Calculated properties

Q: What does DFT-HSE06 give for K2SCl6 in Fm-3m?
A: The calculated maximum bandgap in the neighbourhood of the Fermi energy is 2.824 eV and the calculated E_LUMO − E_HOMO is 2.824 eV.

Q: What does r2SCAN+rVV10 give for the cobalt indium oxide Co3In2O8 in C2/m?
A: The atomic volume is 10.3 Å³ per atom.

Task: estimate the HISS result for the intermetallic Sc2PdAu (110) surface in P4/mmm (film thickness 7.0 Å).
Answer: mean density of states in a window of roughly ±0.2 eV centred on EF 0.493 states/eV per atom

Q: What does DFT-r2SCAN give for the intermetallic TiNiAl2 (11-20) surface in P3m1 (film thickness 7.0 Å)?
A: The mean density of states in a window of roughly ±0.2 eV centred on EF is 0.734 states/eV per atom.

Q: What does DFT-r2SCAN give for V3SbRh12 in Im-3m?
A: The mass density is 11.27 g/cm^3, the mean NN distance is 2.649 Å, the unit cell dimension a is 7.633 Å, the average bond length from V to its 12 closest atoms is 2.680 Å and the average bond length from Sb to its 12 closest atoms is 2.755 Å.

Task: estimate the DFT-r2SCAN result for BiFe2O8Sb in Immm (remark: not the ground state).
Answer: K0 188 GPa

Q: What does DFT-HSE06 give for Ge4Se3Te in R-3m (remark: doubtful: it includes the strain energy of another functional's geometry)?
A: The E_form is -0.16 eV/atom.

Q: What does DFT (LDA) give for a neutral Sc vacancy in Y3ScO6 in Cmc21 (40-atom cell, from the pure elements) (remark: doubtful: it includes the strain energy of another functional's geometry)?
A: The formation energy is 12.80 eV.

Q: What does DFT-r2SCAN give for the (11-20) facet of strontium manganese fluoride SrMnF6 in R-3m (film thickness 3.6 Å)?
A: The CBM depth below vacuum is 5.46 eV.

Q: What does MACE-MPA-0 (machine-learned potential) give for a neutral Rh-on-Se antisite in NaRhSe2 in R-3m (28-atom cell, from the pure elements)?
A: The formation energy is 3.10 eV.

Q: What does r2SCAN+SOC give for the Heusler AlPd2Sc (110) surface (film thickness 4.5 Å) (remark: doubtful: it includes the strain energy of another functional's geometry)?
A: The surface energy per unit area is 1.30 J m⁻².

Task: estimate the DFT-r2SCAN result for Ru substituting for Zr (8-fold site) in Mn5Si3-type Zr5Si3 in P63/mcm (10% Ru).
Answer: unit cell dimension a 7.910 Å, unit-cell parameter c 5.448 Å, average distance from the dopant site to its 8 nearest neighbors 2.711 Å and relative change in mean atomic volume -4.299 %